Relaxed structures from a DFT study of C on Si's site at the Si core of the basal 90° Shockley partial in SiC (P63mc)

They can include metastable forms and reference structures, such as a clean host or a free molecule. Learned potentials proposed many of the starting structures, and made any amorphous part.

The defect in the dipole's cell (C449Si447, charge -1, net moment 1 μB), relaxed in r2SCAN:
896
Lattice="19.5304 -20.1947 -1.4829 17.7455 20.1947 1.5496 0 0 12.3107" pbc="T T T"
C 7.013 -2.982 -0.084
Si 5.334 -2.255 -0.102
C 19.102 -17.97 -0.027
Si 20.898 -17.345 -0.03
C 15.683 -15.43 -0.005
C 20.983 -15.45 -0.007
Si 17.456 -14.805 -0.002
Si 22.775 -14.824 -0.002
C 17.497 -12.91 0.016
C 22.815 -12.918 0.023
Si 15.732 -12.282 0.019
Si 21.041 -12.284 0.022
Si 26.389 -12.308 0.045
C 10.428 -10.426 0.026
C 15.735 -10.4 0.035
C 21.053 -10.388 0.039
C 26.4 -10.39 0.05
Si 13.961 -9.785 0.036
Si 19.273 -9.759 0.041
Si 24.62 -9.739 0.047
C 8.648 -7.958 0.006
Si 10.421 -7.363 0.038
C 31.814 -5.314 0.032
Si 6.936 -4.856 -0.032
Si 28.18 -4.56 0.04
C 33.735 -2.809 0.002
C 28.174 -2.596 0.016
Si 31.961 -2.147 -0.005
C 13.941 -7.905 0.052
C 19.251 -7.862 0.058
C 24.617 -7.823 0.06
C 29.973 -7.82 0.052
Si 15.696 -7.261 0.06
Si 21.024 -7.225 0.062
Si 26.401 -7.165 0.062
C 10.413 -5.512 0.062
C 15.645 -5.377 0.083
C 20.969 -5.335 0.08
C 26.386 -5.248 0.074
Si 12.14 -4.822 0.084
Si 17.393 -4.727 0.085
Si 22.739 -4.683 0.084
C 12.084 -2.936 0.13
C 17.277 -2.835 0.106
C 22.616 -2.794 0.106
Si 15.482 -2.219 0.119
Si 20.792 -2.183 0.104
C 15.254 -0.334 0.146
C 20.564 -0.302 0.116
Si 18.766 0.323 0.114
Si 10.321 -2.41 0.156
Si 26.237 -2.014 0.151
Si 13.428 0.278 0.194
Si 24.052 0.379 0.195
C 25.873 -0.119 0.418
C 9.898 -0.575 0.452
C 8.31 -0.56 1.1
C 4.439 -2.877 1.449
Si 7.891 -2.393 1.442
C 2.933 -0.318 1.416
C 29.536 -0.182 1.396
Si 4.76 0.293 1.367
C 4.938 2.185 1.431
Si 6.777 2.769 1.439
Si 18.24 -17.335 1.515
C 23.657 -15.469 1.532
C 18.327 -15.442 1.533
Si 14.822 -14.788 1.537
Si 20.108 -14.811 1.535
Si 7.768 -7.356 1.538
C 7.781 -5.498 1.521
C 30.997 -2.752 1.542
Si 2.715 -2.214 1.454
Si 34.669 -2.184 1.535
Si 29.197 -2.037 1.525
C 34.879 -0.292 1.504
Si 36.68 0.333 1.509
Si 31.356 0.382 1.478
C 31.571 2.268 1.52
Si 28.132 2.947 1.541
Si 33.345 2.874 1.527
C 6.82 4.679 1.494
Si 10.429 10.445 1.543
C 15.801 12.31 1.532
C 21.101 12.281 1.535
Si 17.585 12.932 1.529
Si 22.873 12.883 1.536
Si 12.242 12.98 1.53
C 17.646 14.824 1.509
C 22.91 14.761 1.512
Si 14.098 15.489 1.508
Si 19.436 15.451 1.503
C 19.557 17.349 1.472
Si 17.812 17.996 1.476
C 14.853 -12.901 1.554
C 20.151 -12.911 1.556
C 25.489 -12.941 1.576
Si 13.086 -12.284 1.555
Si 18.381 -12.284 1.558
Si 23.713 -12.29 1.567
C 13.086 -10.414 1.569
C 18.389 -10.394 1.576
C 23.726 -10.384 1.582
Si 11.312 -9.815 1.567
Si 16.613 -9.767 1.577
Si 21.943 -9.749 1.582
Si 27.292 -9.738 1.592
C 11.302 -7.951 1.577
C 16.589 -7.876 1.596
C 21.929 -7.846 1.598
C 27.297 -7.811 1.597
Si 13.054 -7.303 1.593
Si 18.353 -7.242 1.6
Si 23.709 -7.199 1.602
Si 29.08 -7.16 1.59
C 13.019 -5.427 1.618
C 18.295 -5.354 1.62
C 23.667 -5.302 1.618
C 29.093 -5.229 1.579
Si 9.543 -4.921 1.602
Si 14.753 -4.754 1.626
Si 20.055 -4.71 1.623
Si 30.923 -4.651 1.568
Si 25.449 -4.628 1.619
C 19.932 -2.818 1.642
C 25.346 -2.737 1.646
Si 18.126 -2.2 1.646
Si 23.48 -2.144 1.648
C 10.509 2.085 1.648
C 15.935 2.202 1.645
C 21.238 2.232 1.633
C 26.409 2.19 1.649
Si 12.303 2.77 1.645
Si 17.699 2.837 1.633
Si 22.978 2.879 1.632
C 12.236 4.673 1.602
C 17.612 4.726 1.606
C 22.914 4.763 1.604
C 28.159 4.821 1.552
Si 8.626 5.291 1.56
Si 14.02 5.332 1.601
Si 19.379 5.364 1.602
Si 24.664 5.414 1.595
Si 29.931 5.421 1.55
C 8.636 7.223 1.554
C 13.991 7.24 1.577
C 19.338 7.258 1.58
C 24.642 7.29 1.578
C 29.946 7.3 1.565
Si 12.204 7.867 1.569
Si 17.559 7.879 1.576
Si 22.87 7.887 1.578
Si 28.176 7.907 1.567
C 12.206 9.78 1.55
C 17.55 9.771 1.556
C 22.857 9.762 1.562
Si 15.777 10.408 1.551
Si 21.09 10.393 1.556
Si 26.398 10.371 1.567
C 9.558 -3.09 1.666
C 14.652 -2.861 1.657
Si 12.869 -2.262 1.679
C 17.916 -0.315 1.659
C 23.175 -0.278 1.682
Si 16.106 0.309 1.675
Si 21.401 0.339 1.658
C 12.577 -0.378 1.761
C 26.476 0.584 1.793
Si 10.706 0.185 1.891
Si 7.492 0.207 2.748
C 5.621 -0.36 2.877
Si 28.701 0.522 2.937
C 19.104 -17.97 3.05
Si 20.899 -17.345 3.047
Si 6.936 -4.856 3.045
C 7.012 -2.981 2.994
Si 5.334 -2.255 2.975
C 32.236 -0.263 3.006
Si 2.073 0.321 2.963
Si 34.028 0.347 3.038
C 7.685 2.106 2.968
C 2.241 2.214 2.986
Si 4.055 2.828 2.979
Si 5.93 5.336 3.034
C 14.977 14.842 3.049
C 20.291 14.806 3.046
Si 22.071 15.42 3.042
Si 16.779 15.466 3.044
C 16.897 17.364 3.02
C 15.687 -15.427 3.072
C 20.984 -15.45 3.07
Si 17.459 -14.803 3.074
Si 22.775 -14.824 3.075
C 17.499 -12.909 3.094
C 22.815 -12.918 3.1
Si 15.733 -12.281 3.095
Si 21.041 -12.283 3.099
Si 26.389 -12.308 3.123
C 10.428 -10.423 3.103
C 15.735 -10.399 3.112
C 21.053 -10.387 3.117
C 26.4 -10.39 3.128
Si 13.961 -9.785 3.112
Si 19.273 -9.758 3.118
Si 24.62 -9.739 3.125
C 8.648 -7.957 3.084
C 13.941 -7.904 3.129
C 19.252 -7.862 3.136
C 24.617 -7.822 3.137
C 29.973 -7.82 3.129
Si 10.42 -7.362 3.116
Si 15.696 -7.261 3.137
Si 21.024 -7.225 3.14
Si 26.401 -7.163 3.138
C 10.413 -5.512 3.139
C 31.815 -5.315 3.108
C 26.387 -5.244 3.146
Si 28.18 -4.555 3.115
C 33.739 -2.811 3.079
C 28.175 -2.587 3.087
Si 31.967 -2.146 3.07
Si 26.233 -1.999 3.145
C 25.859 -0.112 3.098
C 34.202 2.238 3.061
C 28.978 2.369 3.066
Si 9.544 2.694 3.138
Si 30.74 2.918 3.063
C 9.527 4.628 3.118
C 14.934 4.71 3.146
C 20.272 4.738 3.145
C 25.548 4.801 3.121
C 30.801 4.8 3.086
Si 11.32 5.299 3.131
Si 16.709 5.353 3.141
Si 22.03 5.379 3.14
Si 27.297 5.443 3.096
C 11.31 7.222 3.109
C 16.67 7.252 3.118
C 21.994 7.266 3.12
C 27.293 7.311 3.103
Si 9.53 7.871 3.094
Si 14.884 7.874 3.113
Si 20.22 7.881 3.116
Si 25.52 7.9 3.112
C 9.537 9.793 3.082
C 14.882 9.773 3.093
C 20.207 9.766 3.098
C 25.511 9.765 3.106
Si 13.105 10.42 3.087
Si 18.439 10.403 3.092
Si 23.739 10.379 3.098
C 13.128 12.33 3.071
C 18.459 12.299 3.071
C 23.74 12.255 3.08
Si 14.92 12.947 3.067
Si 20.235 12.916 3.069
C 15.645 -5.376 3.161
C 20.969 -5.335 3.158
Si 12.14 -4.822 3.161
Si 17.393 -4.727 3.164
Si 22.739 -4.682 3.161
C 12.084 -2.936 3.208
C 17.277 -2.835 3.185
C 22.618 -2.793 3.184
Si 10.321 -2.41 3.233
Si 15.483 -2.219 3.198
Si 20.793 -2.182 3.183
C 15.254 -0.334 3.225
C 20.566 -0.301 3.2
Si 18.767 0.323 3.197
Si 24.047 0.381 3.194
C 13.244 2.171 3.197
C 18.6 2.216 3.176
C 23.848 2.265 3.17
Si 15.019 2.818 3.18
Si 20.354 2.851 3.17
Si 25.57 2.924 3.153
Si 13.428 0.278 3.273
C 9.898 -0.575 3.53
C 8.31 -0.559 4.178
Si 4.759 0.293 4.445
C 4.439 -2.877 4.527
Si 7.891 -2.393 4.519
Si 2.714 -2.214 4.531
C 2.933 -0.318 4.493
C 29.664 -0.197 4.458
Si 31.419 0.377 4.545
C 4.938 2.185 4.509
Si 6.777 2.769 4.516
C 19.557 17.349 4.55
C 18.009 19.892 4.528
Si 18.243 -17.333 4.592
C 23.657 -15.469 4.61
C 18.329 -15.44 4.61
Si 14.831 -14.78 4.614
Si 20.109 -14.811 4.613
C 14.857 -12.896 4.632
C 20.152 -12.911 4.634
Si 13.09 -12.278 4.634
Si 18.382 -12.283 4.636
Si 23.713 -12.289 4.645
C 13.087 -10.409 4.648
Si 11.312 -9.814 4.645
Si 7.768 -7.356 4.616
C 7.781 -5.498 4.599
Si 30.928 -4.654 4.645
C 31.009 -2.762 4.62
Si 34.672 -2.185 4.611
Si 29.22 -2.032 4.599
C 34.885 -0.292 4.579
Si 36.683 0.333 4.586
C 31.585 2.27 4.594
Si 33.353 2.878 4.602
Si 28.155 3.013 4.618
C 6.82 4.679 4.572
C 28.177 4.866 4.631
Si 8.626 5.291 4.638
Si 29.944 5.441 4.628
C 8.636 7.223 4.632
C 29.953 7.314 4.643
Si 12.204 7.867 4.646
Si 28.178 7.91 4.644
C 12.206 9.78 4.628
C 17.551 9.771 4.634
C 22.858 9.761 4.64
Si 10.429 10.445 4.621
Si 15.777 10.408 4.628
Si 21.09 10.393 4.633
Si 26.397 10.372 4.644
C 15.801 12.31 4.609
C 21.101 12.281 4.612
Si 17.585 12.932 4.606
Si 22.873 12.883 4.613
Si 12.242 12.98 4.607
C 17.646 14.824 4.586
C 22.91 14.761 4.59
Si 14.1 15.488 4.585
Si 19.436 15.451 4.58
Si 17.812 17.996 4.553
C 25.489 -12.941 4.654
C 18.389 -10.393 4.654
C 23.726 -10.383 4.66
Si 16.613 -9.766 4.655
Si 21.944 -9.748 4.66
Si 27.291 -9.737 4.67
C 11.302 -7.95 4.655
C 16.589 -7.876 4.673
C 21.932 -7.843 4.676
C 27.297 -7.809 4.675
Si 13.054 -7.302 4.67
Si 18.353 -7.241 4.678
Si 23.712 -7.194 4.679
Si 29.08 -7.159 4.666
C 13.02 -5.427 4.696
C 18.296 -5.354 4.698
C 23.673 -5.294 4.694
C 29.095 -5.228 4.655
Si 9.543 -4.921 4.68
Si 14.753 -4.754 4.704
Si 20.056 -4.709 4.701
Si 25.454 -4.609 4.683
C 9.558 -3.09 4.743
C 14.652 -2.861 4.735
C 19.935 -2.818 4.721
C 25.363 -2.696 4.697
Si 18.128 -2.2 4.725
Si 23.496 -2.139 4.718
C 17.919 -0.316 4.739
C 23.235 -0.269 4.746
Si 21.43 0.341 4.731
C 10.509 2.085 4.725
C 15.936 2.202 4.723
C 21.245 2.231 4.711
C 26.423 2.397 4.704
Si 12.303 2.77 4.723
Si 17.7 2.837 4.711
Si 22.986 2.873 4.707
C 12.236 4.673 4.68
C 17.613 4.726 4.684
C 22.919 4.759 4.681
Si 14.02 5.332 4.678
Si 19.379 5.364 4.68
Si 24.669 5.41 4.665
C 13.991 7.24 4.655
C 19.338 7.257 4.658
C 24.644 7.288 4.652
Si 17.559 7.879 4.654
Si 22.872 7.886 4.654
Si 12.868 -2.262 4.757
C 12.577 -0.378 4.839
Si 16.107 0.308 4.755
Si 26.675 0.542 4.777
Si 10.706 0.185 4.969
Si 7.492 0.207 5.826
C 5.62 -0.36 5.955
Si 2.073 0.322 6.042
Si 28.844 0.539 5.956
C 7.685 2.106 6.046
C 19.104 -17.969 6.129
Si 20.9 -17.344 6.125
C 15.691 -15.425 6.15
C 20.984 -15.449 6.148
Si 6.936 -4.856 6.123
C 7.012 -2.981 6.071
Si 5.334 -2.255 6.053
Si 31.976 -2.147 6.146
C 32.265 -0.265 6.09
Si 34.045 0.347 6.12
C 2.241 2.214 6.064
C 34.208 2.239 6.138
C 29.01 2.399 6.136
Si 4.055 2.828 6.056
Si 30.764 2.938 6.138
Si 5.93 5.336 6.112
C 13.128 12.33 6.148
C 18.459 12.299 6.149
Si 14.92 12.946 6.145
Si 20.235 12.917 6.147
C 14.978 14.841 6.126
C 20.291 14.806 6.124
Si 22.071 15.42 6.12
Si 16.78 15.466 6.121
C 16.899 17.363 6.097
Si 17.461 -14.802 6.153
Si 22.775 -14.824 6.153
C 17.5 -12.907 6.172
C 22.815 -12.917 6.178
Si 15.735 -12.279 6.174
Si 21.041 -12.283 6.177
Si 26.389 -12.307 6.2
C 10.428 -10.421 6.182
C 15.736 -10.398 6.191
C 21.053 -10.387 6.194
C 26.399 -10.389 6.205
Si 13.962 -9.783 6.191
Si 19.273 -9.758 6.196
Si 24.62 -9.737 6.202
C 8.648 -7.957 6.162
C 13.941 -7.903 6.208
C 19.252 -7.861 6.214
C 24.618 -7.82 6.215
C 29.973 -7.82 6.206
Si 10.42 -7.363 6.194
Si 15.697 -7.261 6.215
Si 21.025 -7.224 6.217
Si 26.4 -7.158 6.214
C 10.413 -5.512 6.217
C 15.645 -5.376 6.238
C 20.972 -5.333 6.235
C 31.817 -5.317 6.187
C 26.384 -5.234 6.222
Si 12.14 -4.822 6.239
Si 17.394 -4.727 6.241
Si 22.744 -4.679 6.238
Si 28.185 -4.557 6.193
C 33.745 -2.814 6.157
C 28.18 -2.592 6.165
Si 9.544 2.694 6.216
Si 20.359 2.85 6.247
Si 25.572 2.958 6.238
C 9.527 4.628 6.195
C 14.934 4.71 6.223
C 20.275 4.737 6.222
C 25.545 4.826 6.211
C 30.814 4.815 6.162
Si 11.32 5.299 6.209
Si 16.71 5.353 6.218
Si 22.033 5.378 6.217
Si 27.299 5.459 6.175
C 11.31 7.223 6.187
C 16.67 7.252 6.196
C 21.996 7.265 6.197
C 27.294 7.322 6.183
Si 9.53 7.871 6.171
Si 14.885 7.874 6.191
Si 20.221 7.881 6.194
Si 25.519 7.902 6.19
C 9.536 9.794 6.16
C 14.882 9.773 6.171
C 20.208 9.766 6.175
C 25.51 9.766 6.183
Si 13.105 10.42 6.164
Si 18.439 10.403 6.169
Si 23.738 10.38 6.176
C 23.74 12.255 6.157
C 12.084 -2.936 6.286
C 17.278 -2.835 6.263
C 22.629 -2.788 6.259
Si 10.321 -2.41 6.311
Si 15.483 -2.22 6.276
Si 20.802 -2.182 6.259
Si 26.235 -2.048 6.252
C 15.255 -0.334 6.303
C 20.587 -0.3 6.273
C 25.859 -0.207 6.343
Si 18.778 0.323 6.272
Si 24.069 0.371 6.297
C 13.244 2.171 6.274
C 18.604 2.215 6.253
C 23.864 2.26 6.25
Si 15.019 2.818 6.257
Si 13.428 0.278 6.351
C 9.897 -0.576 6.607
C 8.309 -0.56 7.256
C 29.667 -0.195 7.518
Si 4.759 0.293 7.523
C 4.439 -2.877 7.604
Si 7.891 -2.393 7.597
Si 2.714 -2.214 7.609
C 2.932 -0.318 7.572
Si 31.432 0.382 7.614
C 4.938 2.185 7.587
Si 6.777 2.77 7.594
C 6.82 4.679 7.649
C 19.557 17.349 7.628
Si 17.812 17.996 7.631
C 18.009 19.892 7.607
Si 18.243 -17.333 7.671
C 23.657 -15.469 7.688
C 18.328 -15.44 7.689
Si 14.831 -14.781 7.692
Si 20.109 -14.811 7.691
C 14.857 -12.896 7.71
C 20.152 -12.911 7.712
C 25.488 -12.941 7.732
Si 13.09 -12.278 7.712
Si 18.382 -12.282 7.714
Si 23.713 -12.289 7.722
C 13.087 -10.41 7.727
C 18.389 -10.393 7.732
C 23.726 -10.383 7.737
Si 11.312 -9.814 7.724
Si 16.613 -9.766 7.733
Si 21.943 -9.748 7.737
Si 27.291 -9.735 7.747
C 11.302 -7.95 7.734
Si 7.768 -7.356 7.694
Si 13.054 -7.303 7.749
Si 29.081 -7.159 7.744
C 7.78 -5.498 7.677
C 29.096 -5.229 7.733
Si 30.928 -4.655 7.723
C 31.01 -2.76 7.696
Si 34.673 -2.184 7.69
Si 29.221 -2.039 7.671
C 34.89 -0.291 7.664
Si 36.686 0.333 7.667
C 31.591 2.274 7.671
Si 33.36 2.88 7.68
Si 28.165 3.016 7.688
C 28.179 4.868 7.706
Si 8.626 5.291 7.716
Si 24.666 5.423 7.749
Si 29.947 5.445 7.703
C 8.636 7.224 7.71
C 13.991 7.241 7.732
C 19.339 7.257 7.736
C 24.642 7.296 7.734
C 29.954 7.317 7.72
Si 12.203 7.868 7.724
Si 17.559 7.879 7.732
Si 22.87 7.889 7.733
Si 28.179 7.914 7.723
C 12.206 9.781 7.706
C 17.551 9.771 7.712
C 22.856 9.763 7.717
Si 10.429 10.446 7.698
Si 15.777 10.408 7.706
Si 21.09 10.394 7.711
Si 26.396 10.372 7.722
C 15.801 12.31 7.687
C 21.1 12.282 7.69
Si 17.585 12.931 7.684
Si 22.872 12.883 7.691
Si 12.243 12.979 7.685
C 17.646 14.824 7.664
C 22.91 14.761 7.667
Si 14.102 15.486 7.663
Si 19.436 15.451 7.658
C 16.589 -7.876 7.751
C 21.931 -7.844 7.754
C 27.295 -7.805 7.752
Si 18.354 -7.241 7.756
Si 23.71 -7.197 7.757
C 13.019 -5.427 7.774
C 18.297 -5.353 7.776
C 23.67 -5.299 7.773
Si 9.543 -4.921 7.757
Si 14.753 -4.754 7.782
Si 20.058 -4.709 7.778
Si 25.451 -4.624 7.774
C 9.558 -3.09 7.821
C 14.651 -2.861 7.812
C 19.939 -2.817 7.797
C 25.361 -2.726 7.801
Si 12.868 -2.262 7.834
Si 18.13 -2.201 7.802
Si 23.5 -2.143 7.803
C 17.924 -0.316 7.814
C 23.238 -0.269 7.841
Si 16.11 0.308 7.831
Si 21.434 0.34 7.816
C 10.509 2.085 7.803
C 15.937 2.202 7.8
C 21.249 2.23 7.79
C 26.43 2.39 7.782
Si 12.303 2.77 7.8
Si 17.702 2.836 7.788
Si 22.991 2.872 7.786
C 12.236 4.673 7.758
C 17.614 4.726 7.762
C 22.921 4.758 7.76
Si 14.02 5.333 7.756
Si 19.381 5.363 7.757
C 12.577 -0.379 7.916
Si 10.705 0.185 8.046
Si 26.657 0.541 7.963
Si 7.492 0.207 8.903
C 5.621 -0.36 9.033
Si 28.841 0.542 8.998
C 7.012 -2.981 9.149
Si 5.334 -2.255 9.131
Si 2.072 0.322 9.121
C 7.685 2.106 9.123
C 2.241 2.214 9.143
Si 4.054 2.828 9.135
C 19.101 -17.969 9.208
Si 20.898 -17.345 9.204
C 15.687 -15.427 9.228
C 20.983 -15.45 9.226
Si 17.459 -14.803 9.231
Si 22.775 -14.824 9.231
C 17.499 -12.909 9.249
C 8.648 -7.957 9.239
Si 6.936 -4.856 9.201
C 33.741 -2.812 9.235
C 28.177 -2.595 9.243
Si 31.971 -2.147 9.225
C 32.25 -0.263 9.171
Si 34.039 0.348 9.2
C 34.206 2.239 9.218
C 29.007 2.394 9.212
Si 30.764 2.938 9.215
C 30.812 4.814 9.238
Si 5.929 5.336 9.19
Si 9.53 7.872 9.249
C 9.536 9.795 9.238
C 14.882 9.773 9.248
Si 13.105 10.419 9.242
Si 18.439 10.403 9.247
C 13.128 12.33 9.227
C 18.459 12.299 9.227
C 23.74 12.255 9.235
Si 14.921 12.946 9.223
Si 20.235 12.917 9.225
C 14.979 14.84 9.205
C 20.291 14.806 9.202
Si 22.071 15.42 9.198
Si 16.78 15.466 9.199
C 16.9 17.362 9.176
C 22.815 -12.918 9.256
Si 15.734 -12.28 9.252
Si 21.041 -12.283 9.255
Si 26.389 -12.307 9.278
C 10.428 -10.424 9.261
C 15.736 -10.399 9.269
C 21.053 -10.387 9.272
C 26.4 -10.389 9.283
Si 13.961 -9.785 9.27
Si 19.273 -9.758 9.274
Si 24.62 -9.738 9.28
C 13.941 -7.904 9.286
C 19.252 -7.861 9.292
C 24.617 -7.821 9.293
C 29.973 -7.82 9.284
Si 10.42 -7.362 9.272
Si 15.697 -7.261 9.293
Si 21.025 -7.224 9.295
Si 26.4 -7.16 9.296
C 10.413 -5.512 9.295
C 15.645 -5.377 9.316
C 20.972 -5.333 9.313
C 31.816 -5.316 9.265
C 26.384 -5.238 9.309
Si 12.139 -4.822 9.317
Si 17.394 -4.727 9.318
Si 22.743 -4.68 9.318
Si 28.184 -4.561 9.271
C 17.278 -2.835 9.339
C 22.629 -2.789 9.341
Si 20.801 -2.182 9.339
C 18.604 2.215 9.33
C 23.865 2.261 9.333
Si 9.544 2.694 9.294
Si 15.019 2.818 9.334
Si 20.358 2.85 9.324
Si 25.573 2.961 9.322
C 9.527 4.629 9.273
C 14.934 4.71 9.3
C 20.275 4.737 9.3
C 25.546 4.826 9.29
Si 11.319 5.299 9.287
Si 16.709 5.353 9.295
Si 22.033 5.378 9.295
Si 27.301 5.457 9.254
C 11.309 7.223 9.265
C 16.67 7.252 9.273
C 21.996 7.265 9.275
C 27.295 7.321 9.261
Si 14.885 7.874 9.268
Si 20.221 7.881 9.272
Si 25.52 7.901 9.271
C 20.208 9.766 9.253
C 25.51 9.766 9.263
Si 23.739 10.38 9.254
C 12.084 -2.936 9.363
Si 10.321 -2.41 9.389
Si 15.483 -2.22 9.352
Si 26.233 -2.055 9.353
C 15.254 -0.334 9.378
C 20.585 -0.301 9.354
Si 13.428 0.278 9.427
Si 18.777 0.323 9.35
Si 24.062 0.373 9.403
C 13.244 2.171 9.351
C 25.855 -0.207 9.504
C 9.897 -0.575 9.685
C 8.31 -0.559 10.333
C 2.933 -0.318 10.65
C 29.617 -0.192 10.589
Si 4.759 0.293 10.6
Si 18.237 -17.335 10.749
C 4.439 -2.877 10.682
Si 7.891 -2.393 10.675
Si 2.715 -2.214 10.687
C 34.876 -0.291 10.747
Si 36.679 0.333 10.747
Si 31.4 0.383 10.691
C 4.938 2.185 10.665
C 31.582 2.272 10.749
Si 6.777 2.77 10.672
C 6.82 4.679 10.727
C 17.646 14.824 10.742
C 22.91 14.761 10.745
Si 14.101 15.487 10.741
Si 19.436 15.451 10.736
C 19.557 17.349 10.706
Si 17.812 17.996 10.71
C 18.008 19.892 10.689
C 23.657 -15.469 10.766
C 18.326 -15.442 10.767
Si 14.825 -14.785 10.771
Si 20.107 -14.812 10.769
C 14.854 -12.9 10.788
C 20.151 -12.912 10.79
C 25.489 -12.941 10.809
Si 13.086 -12.284 10.791
Si 18.381 -12.284 10.792
Si 23.712 -12.29 10.8
C 13.086 -10.414 10.805
C 18.389 -10.394 10.809
C 23.726 -10.384 10.815
Si 11.312 -9.815 10.802
Si 16.613 -9.767 10.811
Si 21.944 -9.748 10.815
Si 27.291 -9.738 10.825
C 11.302 -7.951 10.811
C 16.589 -7.877 10.829
C 21.931 -7.844 10.831
C 27.296 -7.81 10.83
Si 7.768 -7.356 10.772
Si 13.054 -7.303 10.826
Si 18.353 -7.242 10.834
Si 23.711 -7.196 10.835
Si 29.08 -7.161 10.822
C 7.781 -5.498 10.755
C 29.094 -5.23 10.812
Si 9.543 -4.921 10.835
Si 30.925 -4.655 10.801
C 31.002 -2.758 10.774
Si 34.669 -2.184 10.769
Si 29.21 -2.042 10.751
Si 33.353 2.878 10.758
Si 28.162 3.008 10.771
C 12.236 4.673 10.835
C 17.613 4.726 10.839
C 22.919 4.758 10.839
C 28.178 4.861 10.783
Si 8.626 5.291 10.793
Si 14.02 5.332 10.833
Si 19.379 5.364 10.834
Si 24.669 5.409 10.834
Si 29.945 5.441 10.781
C 8.636 7.224 10.787
C 13.991 7.241 10.81
C 19.338 7.257 10.813
C 24.645 7.286 10.815
C 29.953 7.313 10.797
Si 12.204 7.868 10.802
Si 17.559 7.879 10.809
Si 22.872 7.886 10.812
Si 28.178 7.909 10.802
C 12.206 9.781 10.783
C 17.55 9.771 10.79
C 22.858 9.761 10.795
Si 10.429 10.445 10.776
Si 15.777 10.408 10.784
Si 21.091 10.393 10.789
Si 26.397 10.372 10.8
C 15.801 12.31 10.765
C 21.101 12.281 10.768
Si 17.585 12.932 10.762
Si 22.873 12.883 10.769
Si 12.243 12.979 10.763
C 13.019 -5.427 10.852
C 18.296 -5.354 10.853
C 23.671 -5.296 10.852
Si 14.753 -4.754 10.859
Si 20.056 -4.71 10.856
Si 25.453 -4.617 10.864
C 9.558 -3.09 10.899
C 14.652 -2.861 10.889
C 19.934 -2.818 10.873
C 25.361 -2.706 10.904
Si 12.868 -2.262 10.912
Si 18.127 -2.2 10.878
Si 23.494 -2.142 10.889
C 17.917 -0.316 10.889
C 23.233 -0.27 10.936
Si 16.106 0.308 10.907
Si 21.427 0.34 10.9
C 10.509 2.085 10.88
C 15.936 2.202 10.877
C 21.245 2.23 10.867
C 26.426 2.392 10.865
Si 12.303 2.77 10.878
Si 17.7 2.837 10.865
Si 22.986 2.873 10.867
C 12.577 -0.378 10.994
Si 10.706 0.185 11.124
Si 26.625 0.552 11.132
Si 7.493 0.207 11.981
C 5.621 -0.36 12.11
Si 28.793 0.534 12.1
Si 2.073 0.321 12.198
C 7.685 2.106 12.201
C 2.241 2.214 12.22
Si 4.054 2.828 12.212
C 32.209 -0.26 12.256
Si 34.016 0.348 12.281
C 34.198 2.238 12.297
C 28.999 2.38 12.29
Si 30.753 2.93 12.296
C 30.806 4.806 12.316
Si 5.93 5.336 12.267
Si 27.298 5.441 12.335
C 11.31 7.223 12.342
C 27.293 7.309 12.339
Si 9.53 7.871 12.327
Si 14.884 7.874 12.346
Si 20.22 7.881 12.349
Si 25.521 7.9 12.348
C 9.537 9.793 12.315
C 14.882 9.773 12.326
C 20.207 9.766 12.331
C 25.512 9.764 12.34
Si 13.105 10.42 12.32
Si 18.439 10.403 12.325
Si 23.739 10.379 12.332
C 13.127 12.33 12.305
C 18.459 12.299 12.304
C 23.74 12.254 12.313
Si 14.92 12.947 12.301
Si 20.235 12.916 12.302
C 14.978 14.842 12.283
C 20.291 14.806 12.28
Si 22.071 15.42 12.275
Si 16.779 15.466 12.277
C 16.897 17.364 12.254
C 13.244 2.171 12.429
C 18.6 2.216 12.407
C 23.848 2.262 12.412
Si 9.544 2.694 12.371
Si 15.019 2.818 12.412
Si 20.354 2.851 12.401
Si 25.569 2.918 12.423
C 9.527 4.628 12.35
C 14.934 4.71 12.378
C 20.272 4.738 12.377
C 25.549 4.797 12.382
Si 11.32 5.299 12.364
Si 16.709 5.353 12.373
Si 22.029 5.379 12.372
C 16.67 7.252 12.351
C 21.994 7.266 12.352
C 18.009 19.892 13.764
